r²SCAN+D4 gives C4H4Br2 [P-1] (on the lattice of C4H4I2) (remark: doubtful) a directional harmonic mean hole mass ⟨1/mh*⟩⁻¹ of 4.127 m₀. LMBJ predicts that PbGe₂Cl₆ [#12] (-3% [100] uniaxial strain) has a directional harmonic mean hole mass ⟨1/mh*⟩⁻¹ of 3.402 m₀. AK13 predicts that CaSn₂ZnO₄ [#44] has a directional harmonic mean hole mass ⟨1/mh*⟩⁻¹ of 0.912 m₀. DFT (PBEsol) gives pyrochlore La₂Sn₂O₇ (-1% [001] uniaxial strain) a directional harmonic mean hole mass ⟨1/mh*⟩⁻¹ of 1.041 m₀, an energy relative to the unstrained structure of 0.894 meV per atom and a uniaxial stress (tension positive) of -1.956 GPa.